First-principles data

At the r²SCAN level, TiBe2 (Fd-3m) shows a real permittivity ε′ at 633 nm of 0.60 and an imaginary dielectric function ε2(633 nm) of 24.
According to r2SCAN+rVV10, Rb3AcBi2S6 (C2/m, No. 12) has a hull distance of 0.0 meV per atom, a cohesion energy of 3.84 eV per atom, a theoretical density of 5.10 g cm⁻³ and a formation enthalpy with spin-orbit coupling of -1.291 eV per atom.
According to r²SCAN, Ag7Zn2Ga3 (P2/m, No. 10) has a width of the hyperbolic region of 0.00 eV and an average interband contribution to Im(ε) in the 800–2500 nm range of 61.
At the r2SCAN+rVV10 level, CaAgCl3 (C2/m, No. 12) shows an average net Bader charge per Ag atom of 0.58 e, an average net Bader charge per Ca atom of 1.60 e and an average net Bader charge per Cl atom of -0.73 e.
According to r2SCAN+rVV10 shifted to the HSE06 gap, C8H17N5O5Zn (C2) has an energy at which direct absorption first reaches 1 per micrometre of 6.90 eV, a calculated offset of the absorption onset above the band gap of 0.84 eV, an energy at which direct absorption first reaches 10 per micrometre of 7.24 eV, an absorption coefficient at 589 nm from direct transitions of 0.00 per μm and an ideal solar conversion efficiency of a 0.5 micron thick PV cell without phonon-assisted absorption of 0.0 %.
At the r²SCAN level, Li4Mn3HfS8 (R-3m) shows a Mn 3d orbital occupancy per atom of 5.2, a centre of gravity of the occupied Mn 3d states with respect to the Fermi energy of -3.39 eV, a Hf 5d orbital occupancy per atom of 2.6, a S 3p orbital occupancy per atom of 5.0 and a centre of gravity of the occupied S 3p states with respect to the Fermi energy of -3.30 eV.
According to r2SCAN+U, Na4NiCo3O8 (R-3m, No. 166) has a total magnetic moment per atom of 0.06 Bohr magnetons per atom.
According to r²SCAN, La3Mg3AuTl2 (P-62m, No. 189) has a ΔEf of -0.55 eV per atom.
At the r2SCAN+rVV10 level, KGdNb6Cl18 (R3) shows a hull distance of 0.0 meV per atom, a cohesion energy of 4.52 eV per atom and a theoretical density of 3.68 g cm⁻³.
According to r²SCAN, Cu7Te4 (P-3m1) has a calculated Eg of 0.00 eV.
At the r2SCAN+SOC level, Ca2HfS4 (Pbam, No. 55) shows a magnitude of the valence-band spin splitting of 0.00 meV, a spin-splitting parameter α of the valence band of 0.00 eV Å, a spin splitting of the conduction band of 0.00 meV and a conduction band spin splitting parameter αc of 0.00 eV Å.
At the r²SCAN level, CoRh2Ir (I-4m2, No. 119) shows a Co–Ir nearest-neighbor distance of 2.65 Å, a Co–Rh nearest-neighbor distance of 2.65 Å and a smallest rhodium–rhodium separation d_min of 2.65 Å.
According to r²SCAN, NaCuC2 (P4/mmm, No. 123) has a valence-band hole effective mass within the ab plane of 1.6 m0 and a hole mass parallel to the c-axis of 1.4 m0.
At the r2SCAN+SOC level, Nb2NiOsSn2 (I-42d) shows a magnitude of the valence-band spin splitting of 5 meV, a spin-splitting parameter α of the valence band of 0.23 eV Å and a spin splitting of the conduction band of 0.00 meV.
According to r2SCAN+U shifted to the HSE06 gap, CdZnCo2F8 (Cmmm, No. 65) has a n (E ∥ a, λ = 589 nm) of 1.55, a refractive index along the b axis at 589 nm of 1.54 and a refractive index for 589 nm light polarised parallel to the c-axis of 1.57.
At the r2SCAN+U level, BaCuOsO5 (C2/c, No. 15) shows a magnitude of the Cu quadrupole coupling constant of 11.7 MHz and a position of the highest-frequency peak in the copper NQR spectrum of 5.88 MHz.
According to r²SCAN, Mn3Al4 (C2/m, No. 12) has a manganese 3d density of states at the Fermi energy per eV per manganese atom of 0.74 and an aluminum 3p density of states at the Fermi energy per eV per aluminum atom of 0.24.
At the r2SCAN+SOC level, Cr2Pd9Cu (P4/mmm, No. 123) shows a magnetocrystalline anisotropy constant of -0.35 MJ/m³ and a magnetic anisotropy ΔE of -0.19 meV per magnetic atom.
According to HSE, Zn2WMoN4 (P-6m2, No. 187) has a calculated smallest valence-to-conduction band separation at the same k-point of 2.31 eV, a calculated energy gap including spin-orbit interaction of 0.89 eV and a calculated smallest same-k valence-to-conduction gap with SOC of 2.28 eV.
At the r2SCAN+U+rVV10 level, RbCoMnCl6 (P1, No. 1) shows a Cl 3p orbital occupancy per atom of 5.6 and a centre of gravity of the occupied Cl 3p states with respect to the top of the valence band of -2.15 eV.
At the r²SCAN level, Sc5P4Se (I4/m, No. 87) shows an average net Bader charge per Sc atom of 1.70 e, an average net Bader charge per P atom of -1.78 e and an average net Bader charge per Se atom of -1.38 e.
According to r2SCAN+SOC, ScCoSb (F-43m, No. 216) has a mL(Co) with spins along the c direction of 0.068 μB and an orbital moment μL of Co for spins parallel to the a axis of 0.058 μB.
According to r2SCAN+rVV10, Sr3MgBr8 (C222, No. 21) has a Br 4p orbital occupancy per atom of 5.8 and a centre of gravity of the occupied Br 4p states with respect to the top of the valence band of -1.01 eV.
At the r²SCAN level, Eu3Sb5O12 (I-43m, No. 217) shows a DOS effective mass md* of the conduction band of 7.1 m0, an electron effective density of states (Nc) at 300 K of 4.7e+20 per cm³, a ΔE to next CB (same spin) of 0.00 eV, an energy of the opposite-spin conduction band minimum above the CBM of 3.31 eV, an effective mass (holes) of 7.3 m0 and a mh* (DOS) of 8.3 m0.
At the r²SCAN level, SrPt4Ge12 (Im-3) shows a perceptual lightness L* of 73, an a* of 2, a CIELAB b* of -5 and a chroma C* of 5.
According to r²SCAN, BaPt2SnSb (P2_1/m, No. 11) has an average net Bader charge per Ba atom of 1.31 e, an average net Bader charge per Pt atom of -1.07 e, an average net Bader charge per Sn atom of 0.51 e and an average net Bader charge per Sb atom of 0.33 e.
At the r2SCAN+rVV10 level, C16H8F4I2N2S (C2/c, No. 15) shows a C–H nearest-neighbor distance of 1.08 Å, a C–F nearest-neighbor distance of 1.34 Å, a C–N nearest-neighbor distance of 1.34 Å, a smallest carbon–carbon separation d_min of 1.39 Å, a C–S nearest-neighbor distance of 1.75 Å and a C–I nearest-neighbor distance of 2.10 Å.
According to r2SCAN+rVV10, C7H5ClO2Ru (P21/c) has a H–C nearest-neighbor distance of 1.08 Å, a C–O nearest-neighbor distance of 1.15 Å, a Ru–C nearest-neighbor distance of 1.87 Å and a Ru–Cl nearest-neighbor distance of 2.42 Å.
At the r²SCAN level, GdNiAl2 (Cmcm, No. 63) shows an avg. Bader vol. (Gd) of 18.6 Å³, an avg. Bader vol. (Ni) of 26.2 Å³ and an avg. Bader vol. (Al) of 13.7 Å³.
According to r²SCAN, Ag2Mn2GeS6 (C2/m, No. 12) has a bulk elastic modulus of 43 GPa.
According to r²SCAN, SrPtGa (Pnma, No. 62) has a small-sphere absorption in water over the 400–700 nm range of 21 μm²/μm³ and a small-sphere absorption in water over the 700–1350 nm range of 8.0 μm²/μm³.
At the r2SCAN+SOC level, SrCaZnSbAs (Cmc21) shows a magnitude of the valence-band spin splitting of 4 meV, a spin-splitting parameter α of the valence band of 0.23 eV Å, a spin splitting of the conduction band of 7 meV and a conduction band spin splitting parameter αc of 0.46 eV Å.